DFT results

We ran rSCAN on AlB2 (P6/mmm) and found that its density of states within about 0.2 eV of the Fermi level is 0.117 states/eV per atom. When FeTe2 (iron telluride) (#164) is calculated with LAK (remark: not the ground state), the density of states within about 0.2 eV of the Fermi level is 0.803 states/eV per atom, the mean Fermi velocity is 3.865 10⁵ m/s, the spin polarisation near the Fermi level is -28.55 % and the largest spin moment on one atom is 2.467 μB.